DFT results

## amorphous mixed oxide of indium, gallium and zinc in the atomic proportions 4:1:1, 10 O atoms (those within 4 Å of the defect) at an O vacancy (charge +2; the missing O was bonded to 2 In and 1 Zn; nearest metals In at 2.3 Å, Zn at 2.4 Å, In at 2.6 Å, Zn at 2.9 Å and In at 3.1 Å)
DFT-r2SCAN results
remark: not checked against measurements; a learned potential made the glass; without the cell's charged background, about 0.2 eV higher per unit of positive charge
average initial-state O 1s core-level binding energy shift relative to the same atoms in the defect-free structure: 0.27 eV